When a-(Al$_2$O$_3$)$_{0.408}$(HfO$_2$)$_{0.592}$ is calculated with r2SCAN+rVV10 (remark: a learned potential made the glass; this method failed its lab check; its conductivities tend to be low), the harmonic Allen-Feldman heat conductivity at 300 K is 0.952 W m-1 K-1 and the thermal diffusivity (300 K) is 0.373 mm²/s.

We ran r2SCAN+rVV10 on amorphous Si10Te90 oxide (remark: a learned potential made the glass; this method failed its lab check; its conductivities tend to be low) and found that its harmonic Allen-Feldman heat conductivity at 300 K is 0.528 W m-1 K-1 and its thermal diffusivity (300 K) is 0.256 mm²/s.

We ran r2SCAN+rVV10 on a-C$_{70}$H$_{30}$ (density 2.675 g/cm³) (remark: a learned potential made the glass; the glass is under strong stress; this method failed its lab check; its conductivities tend to be low) and found that its harmonic Allen-Feldman heat conductivity at 300 K is 2.03 W m-1 K-1 and its thermal diffusivity (300 K) is 1.04 mm²/s.

We ran r2SCAN+rVV10 on a-(In$_2$O$_3$)$_{0.342}$(GeO$_2$)$_{0.295}$(SiO$_2$)$_{0.188}$(ZnO)$_{0.174}$ (remark: a learned potential made the glass; this method failed its lab check; its conductivities tend to be low) and found that its harmonic Allen-Feldman heat conductivity at 300 K is 0.644 W m-1 K-1 and its thermal diffusivity (300 K) is 0.273 mm²/s.

We ran r2SCAN+rVV10 on a-Al$_{0.73}$La$_{0.27}$O$_{1.15}$N$_{0.24}$ (remark: a learned potential made the glass; this method failed its lab check; its conductivities tend to be low) and found that its harmonic Allen-Feldman heat conductivity at 300 K is 0.945 W m-1 K-1 and its thermal diffusivity (300 K) is 0.426 mm²/s.

When amorphous Ta20Te80 oxide is calculated with r2SCAN+rVV10 (remark: a learned potential made the glass; this method failed its lab check; its conductivities tend to be low), the harmonic Allen-Feldman heat conductivity at 300 K is 0.535 W m-1 K-1 and the thermal diffusivity (300 K) is 0.257 mm²/s.

We ran r2SCAN+rVV10 on a-Ge$_{36}$Si$_{27}$Te$_{37}$ (at.%) (remark: a learned potential made the glass; this method failed its lab check; its conductivities tend to be low) and found that its harmonic Allen-Feldman heat conductivity at 300 K is 0.181 W m-1 K-1 and its thermal diffusivity (300 K) is 0.134 mm²/s.

When a-(SnO$_2$)$_{0.407}$(Ga$_2$O$_3$)$_{0.198}$(ZnO)$_{0.395}$ is calculated with r2SCAN+rVV10 (remark: a learned potential made the glass; this method failed its lab check; its conductivities tend to be low), the harmonic Allen-Feldman heat conductivity at 300 K is 0.819 W m-1 K-1 and the thermal diffusivity (300 K) is 0.314 mm²/s.

We ran r2SCAN+rVV10 on a-TiO$_2$–HfO$_2$ (55 mol% TiO$_2$, 45 mol% HfO$_2$) (remark: a learned potential made the glass; this method failed its lab check; its conductivities tend to be low) and found that its harmonic Allen-Feldman heat conductivity at 300 K is 0.948 W m-1 K-1 and its thermal diffusivity (300 K) is 0.356 mm²/s.

We ran r2SCAN+rVV10 on a-Zr$_{0.7}$La$_{0.3}$O$_{1.35}$N$_{0.34}$ (remark: a learned potential made the glass; this method failed its lab check; its conductivities tend to be low) and found that its harmonic Allen-Feldman heat conductivity at 300 K is 0.859 W m-1 K-1 and its thermal diffusivity (300 K) is 0.373 mm²/s.

When a-(Ga$_2$O$_3$)$_{0.653}$(GeO$_2$)$_{0.347}$ is calculated with r2SCAN+rVV10 (remark: a learned potential made the glass; this method failed its lab check; its conductivities tend to be low), the harmonic Allen-Feldman heat conductivity at 300 K is 0.838 W m-1 K-1 and the thermal diffusivity (300 K) is 0.340 mm²/s.

When amorphous Ge34Te37Se29 is calculated with r2SCAN+rVV10 (remark: a learned potential made the glass; this method failed its lab check; its conductivities tend to be low), the harmonic Allen-Feldman heat conductivity at 300 K is 0.142 W m-1 K-1 and the thermal diffusivity (300 K) is 0.113 mm²/s.

When a-Ge$_{43}$Te$_{57}$ (at.%) is calculated with r2SCAN+rVV10 (remark: a learned potential made the glass; this method failed its lab check; its conductivities tend to be low), the harmonic Allen-Feldman heat conductivity at 300 K is 0.153 W m-1 K-1 and the thermal diffusivity (300 K) is 0.120 mm²/s.

We ran r2SCAN+rVV10 on amorphous Al47Si21Hf19Ti13 oxide (remark: a learned potential made the glass; this method failed its lab check; its conductivities tend to be low) and found that its harmonic Allen-Feldman heat conductivity at 300 K is 0.935 W m-1 K-1 and its thermal diffusivity (300 K) is 0.403 mm²/s.

We ran r2SCAN+rVV10 on a-(ZrO$_2$)$_{0.556}$(HfO$_2$)$_{0.333}$(La$_2$O$_3$)$_{0.111}$ (remark: a learned potential made the glass; this method failed its lab check; its conductivities tend to be low) and found that its harmonic Allen-Feldman heat conductivity at 300 K is 0.871 W m-1 K-1 and its thermal diffusivity (300 K) is 0.357 mm²/s.

We ran r2SCAN+rVV10 on amorphous Ge15P12Se73 (remark: a learned potential made the glass; this method failed its lab check; its conductivities tend to be low) and found that its harmonic Allen-Feldman heat conductivity at 300 K is 0.139 W m-1 K-1 and its thermal diffusivity (300 K) is 0.107 mm²/s.

When a-C$_{95}$H$_5$ (density 3.457 g/cm³) is calculated with r2SCAN+rVV10 (remark: a learned potential made the glass; the glass is under strong stress; this method failed its lab check; its conductivities tend to be low), the harmonic Allen-Feldman heat conductivity at 300 K is 2.73 W m-1 K-1 and the thermal diffusivity (300 K) is 1.42 mm²/s.

When a-Si$_{24}$C$_{52}$O$_5$H$_{19}$ (at.%, density 2.405 g/cm³) is calculated with r2SCAN+rVV10 (remark: a learned potential made the glass; this method failed its lab check; its conductivities tend to be low), the harmonic Allen-Feldman heat conductivity at 300 K is 0.923 W m-1 K-1 and the thermal diffusivity (300 K) is 0.478 mm²/s.

When a-Ga$_{26}$Sb$_{20}$Te$_{54}$ (at.%) is calculated with r2SCAN+rVV10 (remark: a learned potential made the glass; this method failed its lab check; its conductivities tend to be low), the harmonic Allen-Feldman heat conductivity at 300 K is 0.147 W m-1 K-1 and the thermal diffusivity (300 K) is 0.122 mm²/s.

When a-Ge$_{12}$Sb$_{19}$Te$_{28}$Se$_{41}$ (at.%) is calculated with r2SCAN+rVV10 (remark: a learned potential made the glass; this method failed its lab check; its conductivities tend to be low), the harmonic Allen-Feldman heat conductivity at 300 K is 0.132 W m-1 K-1 and the thermal diffusivity (300 K) is 0.108 mm²/s.

We ran r2SCAN+rVV10 on a-Al$_{0.76}$Si$_{0.24}$O$_{0.68}$N$_{0.63}$ (remark: a learned potential made the glass; this method failed its lab check; its conductivities tend to be low) and found that its harmonic Allen-Feldman heat conductivity at 300 K is 1.44 W m-1 K-1 and its thermal diffusivity (300 K) is 0.620 mm²/s.

When amorphous Al72Hf12Zr9Y7 oxide is calculated with r2SCAN+rVV10 (remark: a learned potential made the glass; this method failed its lab check; its conductivities tend to be low), the harmonic Allen-Feldman heat conductivity at 300 K is 1.11 W m-1 K-1 and the thermal diffusivity (300 K) is 0.448 mm²/s.

When amorphous Ta57Ti43 oxide is calculated with r2SCAN+rVV10 (remark: a learned potential made the glass; this method failed its lab check; its conductivities tend to be low), the harmonic Allen-Feldman heat conductivity at 300 K is 0.800 W m-1 K-1 and the thermal diffusivity (300 K) is 0.339 mm²/s.

When a-(ZnO)$_{0.76}$(HfO$_2$)$_{0.198}$(In$_2$O$_3$)$_{0.042}$ is calculated with r2SCAN+rVV10 (remark: a learned potential made the glass; this method failed its lab check; its conductivities tend to be low), the harmonic Allen-Feldman heat conductivity at 300 K is 0.753 W m-1 K-1 and the thermal diffusivity (300 K) is 0.283 mm²/s.

When amorphous La60Hf40 oxide is calculated with r2SCAN+rVV10 (remark: a learned potential made the glass; this method failed its lab check; its conductivities tend to be low), the harmonic Allen-Feldman heat conductivity at 300 K is 0.745 W m-1 K-1 and the thermal diffusivity (300 K) is 0.336 mm²/s.

When amorphous Zn51Si30W19 oxide is calculated with r2SCAN+rVV10 (remark: a learned potential made the glass; this method failed its lab check; its conductivities tend to be low), the harmonic Allen-Feldman heat conductivity at 300 K is 0.561 W m-1 K-1 and the thermal diffusivity (300 K) is 0.258 mm²/s.

We ran r2SCAN+rVV10 on O0.5714In0.1429Ga0.1429Zn0.1429 glass (remark: a learned potential made the glass; this method failed its lab check; its conductivities tend to be low) and found that its harmonic Allen-Feldman heat conductivity at 300 K is 0.783 W m-1 K-1 and its thermal diffusivity (300 K) is 0.302 mm²/s.

We ran r2SCAN+rVV10 on a-Ga$_2$O$_3$–In$_2$O$_3$–SnO$_2$ (38.7 mol% Ga$_2$O$_3$, 29.4 mol% In$_2$O$_3$, 31.9 mol% SnO$_2$) (remark: a learned potential made the glass; this method failed its lab check; its conductivities tend to be low) and found that its harmonic Allen-Feldman heat conductivity at 300 K is 0.785 W m-1 K-1 and its thermal diffusivity (300 K) is 0.314 mm²/s.

When amorphous Nb51Ta49 oxide is calculated with r2SCAN+rVV10 (remark: a learned potential made the glass; this method failed its lab check; its conductivities tend to be low), the harmonic Allen-Feldman heat conductivity at 300 K is 0.689 W m-1 K-1 and the thermal diffusivity (300 K) is 0.327 mm²/s.

When amorphous Zr90Ge5Te5 oxide is calculated with r2SCAN+rVV10 (remark: a learned potential made the glass; this method failed its lab check; its conductivities tend to be low), the harmonic Allen-Feldman heat conductivity at 300 K is 1.01 W m-1 K-1 and the thermal diffusivity (300 K) is 0.406 mm²/s.

We ran r2SCAN+rVV10 on amorphous Ge36P7Se51S6 (remark: a learned potential made the glass; this method failed its lab check; its conductivities tend to be low) and found that its harmonic Allen-Feldman heat conductivity at 300 K is 0.172 W m-1 K-1 and its thermal diffusivity (300 K) is 0.124 mm²/s.

We ran r2SCAN+rVV10 on a-As$_{13}$Sb$_{34}$Se$_{53}$ (at.%) (remark: a learned potential made the glass; this method failed its lab check; its conductivities tend to be low) and found that its harmonic Allen-Feldman heat conductivity at 300 K is 0.166 W m-1 K-1 and its thermal diffusivity (300 K) is 0.125 mm²/s.